Calculated properties

InAu₆Mg₅ [Immm] was studied in DFT-r2SCAN, where its unscreened plasma frequency equals 7.19 eV, its RMS Fermi velocity equals 11.7 ×10⁵ m/s, its ρ·λ equals 11.6 ×10⁻¹⁶ Ω m², its ω_p,min equals 6.61 eV, its largest principal value of ω_p equals 7.65 eV and its resistivity scaling figure of merit ρλ for the best axis equals 10.3 ×10⁻¹⁶ Ω m².

Ga₄CuPt₂Ba [R3̄m] was studied in DFT-r2SCAN, where its unscreened plasma frequency equals 5.37 eV, its RMS Fermi velocity equals 7.33 ×10⁵ m/s, its ρ·λ equals 13.5 ×10⁻¹⁶ Ω m², its ω_p,min equals 2.94 eV, its largest principal value of ω_p equals 6.24 eV and its resistivity scaling figure of merit ρλ for the best axis equals 10.4 ×10⁻¹⁶ Ω m².